Calculated properties

Within DFT (PBEsol), Ni6As2P [P-6] (+0.75% biaxial strain in the (0001) plane) is found to have an elastic strain energy of 0.869 meV atom⁻¹ and a half-trace of the in-plane stress tensor (compression negative) of 1.566 GPa.

Within r2SCAN meta-GGA, InAl3P2Sb2 [R3m] is found to have a unit cell dimension a of 4.196 Å, a unit-cell parameter c of 41.09 Å, a theoretical density of 3.985 g/cm3 and an average nearest-neighbour interatomic distance of 2.485 Å.

the tantalum vanadium nitride TaVN2 [Imm2] was studied in DFT (PBE), where its E_form equals -1.11 eV atom⁻¹.

Within PBE+D3(BJ), ZrTi2SSe5 [P3m1] is found to have a density of states N(E) averaged over approximately E_F ± 0.2 eV of 0.236 states/eV per atom.

BaSrBi4O12 [P2/m] was studied in MACE-MPA-0+D3(BJ) (machine-learned potential), where its E_form equals -1.59 eV atom⁻¹.

Within GW (G0W0 from PBE), HfZr3O8 [P-4m2] is found to have a theoretical minimum direct band gap of 5.709 eV.

PbS2O5 [P2_1/c] (+2% biaxial strain in the (001) plane) was studied in DFT (PBEsol) (remark: doubtful), where its electron band mass equals 1.46 m₀.

the cadmium zinc indium oxide CdZn2In2O6 [R3m] was studied in DFT (PBEsol), where its unit cell dimension a equals 3.453 Å, its unit-cell parameter c equals 43.08 Å, its theoretical density equals 6.370 g/cm3, its average nearest-neighbour interatomic distance equals 2.043 Å, its shortest In–neighbor distance in the first coordination shell equals 1.995 Å and its maximum first-shell In–neighbour separation r_max equals 2.244 Å.

Within MACE-MPA-0 (machine-learned potential), the potassium niobium bismuth oxide K2NbBiO6 [Fm-3m] is found to have a Voigt–Reuss–Hill shear modulus of 84.77 GPa and a Young's modulus (Voigt–Reuss–Hill average) of 206.5 GPa.

Within PET-MAD-S 1.6 (machine-learned potential), HfMoN2 [P-6m2] (-1% biaxial strain in the (0001) plane) (remark: without LO-TO splitting) is found to have a top zone-centre optical mode of 666 cm⁻¹.

Within DFT (PBEsol), CsGaOSe [Pmm2] (at 1 GPa) is found to have a theoretical electronic band gap of 0.00 eV.

Within MACE-MPA-0 (machine-learned potential), H2InFeO4 [Pm] (remark: not the ground state) is found to have a cell volume per atom of 9.6 Å³ per atom.